First-principles data

| crystal | space group | case | method | remark | work function [eV] |
|---|---|---|---|---|---|
| CuCaO₂ | Cmmm | (110)-oriented surface, 18.9 Å film | optB86b-vdW | - | 5.78 |
| SnCu₃Pt₄ | I4/mmm | (100)-oriented surface, 10.0 Å film | BEEF-vdW | - | 5.05 |
| CoPtCu2 | I4/mmm | (100) surface, 5.5 Å film | MS-B86bl | - | 4.60 |
| MoPt3Pd3 | - | (0001) film, about 9 Å thick (on the ordered crystal's own axes) | BEEF-vdW | - | 5.39 |
| InSc₈S₄ | I4/m | (101)-oriented surface, 6.9 Å film | MVS | - | 3.19 |
| beta-polonium | - | (0001)-oriented surface, 12.6 Å film | DFT (LDA) | - | 4.63 |
| Mo₃Tb₂Si₄ | P2₁/c | (010)-oriented surface, 13.7 Å film | DFT (PBEsol) | - | 3.29 |
| InAu₄Sc₂Mg | R-3m | (11-20)-oriented surface, 7.0 Å film | DFT (r2SCAN) | - | 4.03 |
| TaZrC₂ | P4/nmm | (100)-oriented surface, 9.6 Å film | DFT (PBEsol) | - | 3.64 |
| TaFe | Pm-3m | (110) surface, 8.6 Å film | DFT (r2SCAN) | doubtful | 4.46 |
| GaPt₂YGe | P4/nmm | (100)-oriented surface, 8.3 Å film | r2SCAN+SOC | - | 4.25 |
| Ba2LaAg6 | P6/mmm | (10-10) surface, 21.6 Å film | hybrid DFT (HSE06) | - | 2.80 |
| WZrMn₂O₈ | Cmmm | (010)-oriented surface, 10.5 Å film | GAM | not the ground state | 6.15 |
| AuNiBaP | P4/nmm | (100)-oriented surface, 7.7 Å film | DFT (PBEsol) | - | 3.47 |
| AlGaCu | P4/nmm | (101)-oriented surface, 9.9 Å film | DFT (LDA) | - | 4.40 |
| AuPd₄Ca₅ | P4/mmm | (101)-oriented surface, 13.7 Å film | HISS | - | 3.32 |